Computed values

Formula  Symmetry  Case  Method  Remark  Result
Ir(111)-supported Ag6 cluster  -  lowest in energy among the flat-lying isomers  r²SCAN+rVV10  -  d_min(Ag-Ag) in the cluster 2.81 Å; minimum distance to surface Ir atoms 2.72 Å; cluster charge by Bader (QTAIM) partitioning 0.64 e; cluster net spin magnetic moment from Hirshfeld analysis 0.0 Bohr magnetons; binding energy of the cluster to the surface, relative to the free cluster in the same frozen geometry (positive if bound) 9.73 eV
Sb_3/TiN(100) (clean surface)  -  unreacted on the surface  r²SCAN+rVV10  this method missed its lab check  energy of the heaped or upright form less the flat-lying form 1.18 eV
amorphous Ga-Zn oxide (Ga:Zn = 1:1)  -  O atom (of those within 4 Å) whose 1s level changes most at an O vacancy (charge +2)  LAK on r²SCAN geometries  such values missed their lab check; a learned potential made the glass; some sites include a lasting rearrangement of the glass  site-averaged magnitude of C_Q for ¹⁷O (8 sites) 4.49 MHz; ¹⁷O C_Q magnitude (min of 8 sites) 1.71 MHz; ¹⁷O NMR quadrupolar coupling magnitude abs(C_Q), highest of 8 sites 6.29 MHz; 1σ width of the distribution of oxygen-17 quadrupolar coupling (C_Q) magnitudes over 8 sites 1.74 MHz
amorphous oxide with a metal composition of In:Ga:Zn = 5:1:6  -  O atom (bonded to 2 In and 1 Zn; 3.68 Å from the defect) at an O vacancy holding two H (charge +2; as one H on metal and a hydroxyl; the missing O was bonded to 2 In and 1 Ga; nearest metals Ga at 1.7 Å, In at 2.1 Å, Zn at 3.2 Å, In at 3.3 Å and Zn at 3.4 Å)  HSE06 on r²SCAN geometries  such values missed their lab check; a learned potential made the glass  NQCC C_Q for ¹⁷O 4.80 MHz
bond scission of adsorbed CH₂CCHC(CH₂)OH that gives CH₂CCHC(CH₂)O* and H* on molybdenum (111)  -  -  non-spin-polarized r²SCAN+rVV10//rev-vdW-DF2  the same calculation in rev-vdW-DF2 missed its lab check; these minima needn't be the lowest  forward barrier height from the neighboring reactant-side minimum to the saddle point 0.170 eV; reverse barrier from the local minimum just after the transition state 1.361 eV
wurtzite GaN  P63mc  vacancy of Ga, charge 0, spin 3/2, about C3v symmetry, nucleus: Ga with 4 N at 1.92 to 1.96 Å, 1.92 Å from the atom with the most spin, mean of 6 alike  DD-PBE0 on HSE06 geometries  the isotropic part lacks core polarization  ⁶⁹Ga isotropic hyperfine coupling -29.5 MHz; b(⁶⁹Ga) (axial hf term, A∥ = a + 2b) -0.45 MHz
atomic N adlayer on Co/Si-terminated CoSi₂(110)  -  in-plane cell area 1.21 nm²  optB88-vdW//rev-vdW-DF2  not checked against measurements; the surface itself rearranges; at best metastable in rev-vdW-DF2; may be far too high, as forms that rebuild the surface were set aside  E_f per adsorbate at 10.7 nm⁻² (average, referenced to N₂(g)) -0.55 eV
N adatom defect in free-standing monolayer phosphorene  -  -  r²SCAN+rVV10  the same atoms are lower as another defect; such values missed their lab check  (0/+) CTL above the VBM 0.14 eV; donor ionization energy (0/+) 0.89 eV; (+1/0) charge transition level relative to the vacuum level -5.06 eV; acceptor ionization energy (-/0) 0.70 eV; (-/0) CTL below the CBM 0.33 eV; (0/-1) charge transition level relative to the vacuum level -4.50 eV
diamond cubic elemental silicon  Fd3̄m, #227  N–Sb defect pair (N_Si–Sb_Si), charge 0, atom: Si with 1 N at 1.83 Å and 3 Si at 2.34 to 2.44 Å, 1.8 Å from the defect  PBEsol ΔSCF on r²SCAN geometries  such values missed their lab check; one k-point can split like atoms by about 0.3 eV; the frozen core may make Si's shifts 10 to 20% too large  Si 2p BE shift vs. pristine crystal 0.84 eV
wurtzite-structure Ga₀.₇₅Sc₀.₂₅N with 12.5% of its cation sites occupied by In  -  zero stress, one Ga₃₀Sc₁₂In₆N₄₈ special quasirandom structure (SQS)  HSE  not checked against measurements  stiffened longitudinal acoustic velocity along c 7.09 km s⁻¹
interstitial H₂ in a-InGaZnO₄ (cooling rate 3 K/ps)  -  average over sites adjacent to voids  DD-PBE0  a learned potential made the glass; not checked against measurements  smallest single-jump activation barrier for converting H₂ into one metal-coordinated H and one OH (q = 0) 0.62 eV; lowest single-hop migration barrier of H₂ in charge state 0 0.81 eV
methylated amorphous SiO2 (a model of SiOCH), with 2.8 Si-CH3 and 1.4 OH per nm²  -  RuO4 adsorbed on a full inhibitor layer of methanesulfonic acid (bound by MeSO3H + OH* → CH3SO3* + H2O; 0.7 per nm²), 1.45 nm² cell  HSE06-D3(BJ)//r²SCAN+rVV10  not checked against measurements; one patch of a glass that a learned potential made; the slab may have a lower form  energy of molecular adsorption, with negative values meaning bound -0.62 eV
adsorbed CHC on the (101̄5) surface of ruthenium  -  in-plane cell area 1.35 nm²  rev-vdW-DF2  -  work function for an areal density of 8.9 adsorbates per nm² 3.93 eV; q_Bader per adsorbate (average, 8.9 nm⁻²) -0.61 e
gas-phase reaction TaCl4(NHMe) → TaHCl4 + HN=CH2  -  -  transition-state theory on PBE0-D3(BJ)  not checked against measurements; the saddle lies below the separated products  common logarithm of the unimolecular rate coefficient in the high-pressure limit (s⁻¹), 200 °C -8.6; common logarithm of the unimolecular rate coefficient in the high-pressure limit (s⁻¹), 300 °C -4.9; common logarithm of the unimolecular rate coefficient in the high-pressure limit (s⁻¹), 400 °C -2.2
bond scission of adsorbed CH₃N(C)CH₂CN(CH₃)CH₃ that gives CH₃N(C)CH₂CN(CH₂)CH₃* and H* on nickel (111)  -  -  rev-vdW-DF2  this method missed its lab check  transition-state energy relative to the adsorbed reactant 0.81 eV
Ti2N  P42/mnm  F trapped at a vacancy of N  r²SCAN  not checked against measurements  log₁₀ c_v for 50% F trapping at 100 °C (c_v in vacancies per host atom) -9.7; log₁₀ c_v for 50% F trapping at 400 °C (c_v in vacancies per host atom) -5.3; log₁₀ c_v for 50% F trapping at 800 °C (c_v in vacancies per host atom) -3.2
oxidation of the Si–H bond in the SiGe cluster model SiH(GeH₃)₂–H by H₂O₂ in aqueous solution  -  3 extra explicit H2O, [etchant] = 1 M, multistep oxidation pathway  ωB97M-V/SMD//B3LYP-D4  this method missed its lab check; the change with temperature is unreliable  Gibbs energy of activation at 80 °C taken as the largest increase from the reactants or any preceding minimum 155.2 kJ mol⁻¹; common logarithm of the transition-state theory (TST) rate per bond per second in 1 molar etchant at 80 °C -10.1
bare Ge(100) in the p(2×2) buckled-dimer reconstruction  -  surface Ge atom (bonded to 3 Ge, and to N of the adsorbate; 0.6 Å below the adsorbate-free surface's top heavy atom) beside intact adsorbed pyridine, adsorbed at a surface density of 0.78 × 10¹⁴ per cm²  r²SCAN+rVV10  -  shortest Ge-Ge bond distance 2.47 Å; maximum bond distance r_max(Ge–Ge) 2.57 Å; Ge–N bond length to the adsorbate 2.04 Å
gas-phase dissociation TeCl(NHMe)⁺ → TeCl⁺ + NHMe  -  -  ωB97M-V//ωB97X-D3(BJ)  not checked against measurements  dissociation energy D_0 2.90 eV
gaseous NOI  -  name: iodooxonitrogen  ωB97M-V//ωB97X-D3(BJ)  -  multiplicity of the electronic ground state 1
bare W(110)  -  C atom (bonded to 3 C and Ru; one of 2 alike) of intact adsorbed tricarbonyl(2,3-dimethylbutadiene)ruthenium, coverage 0.88 per nm²  r²SCAN on r²SCAN+rVV10 geometries  at best metastable, as a reacted form is lower  ground-state Bader charge of C -0.09 e
zinc-blende GaAs  F-43m  F on As's site, charge +1, spin 1/2, about Cs symmetry, nucleus: Ga with 4 As at 2.45 to 2.46 Å, 4.04 Å from the atom with the most spin, mean of 2 alike  PBEsol on HSE06 geometries  this charge is never the stable one; the isotropic part lacks core polarization  ⁶⁹Ga isotropic hyperfine coupling 80.7 MHz; b(⁶⁹Ga) (axial hf term, A∥ = a + 2b) 4.71 MHz
HBr/NiSi(010) adsorption system, bare substrate, Pnma axes with b < a and b < c  -  not dissociated, surface concentration 0.89E14 cm-2  vdW-DF2  not checked against measurements; the thin slab distorts; the surface is metastable, as it has a lower form; at best metastable, as a reacted form is lower in r2SCAN+rVV10  adsorption energy (negative if bound) -0.19 eV
Rh(211) with adsorbed cyclo-CCCH₂CH₂CCCH₂CH  -  -  rev-vdW-DF2  this method missed its lab check  formation energy relative to CH₄(g) and H₂(g) 7.06 eV